Task: estimate the optB88-vdW//r2SCAN+rVV10 result for the reaction [C4H9S]* + HfCp(OMe)3 → OMe* + [C4H9S]Hf(C5H5)(OMe)2 (HfCp(OMe)3 = (cyclopentadienyl)trimethoxohafnium) at a full inhibitor layer of butanethiol (bound by BuSH + OH* → C4H9S* + H2O; 3.3 per nm²) on a-HfO2 (6.7 OH/nm²) (1.19 nm² cell) (remark: not checked against measurements; in the adsorbed product the ligand only bridges to the surface; one patch of a glass that a learned potential made).
Answer: reaction energy before product desorption, relative to the separated reactants -0.65 eV